Computed values

## wurtzite GaN (P63mc), Tc on Ga's site, charge +1, spin 1/2, about Cs symmetry
DFT-HSE06 results
total spin population on the Ga atoms: 0.06 electrons
total spin population on the N atoms: 0.15 electrons
total spin population on the Tc atoms: 0.79 electrons

## zinc-blende GaP, Ru_Ga, net charge -1, S = 1 spin state, roughly trigonal (C_3v)
PBEsol on HSE06 geometries results
remark: the ground state is unsure
total spin population on the Ga atoms: 0.38 electrons
total spin population on the P atoms: 0.74 electrons
total spin population on the Ru atoms: 0.88 electrons

## β-Ga₂O₃, vanadium-on-Ga substitution, +1 charge state, spin-1/2, at the Ga site with 6 O neighbors at an average distance of 2.00 Å, near-Cs symmetry
r2SCAN on HSE06 geometries results
total spin population on the Ga atoms: 0.03 electrons
total spin population on the O atoms: -0.02 electrons
total spin population on the V atoms: 0.99 electrons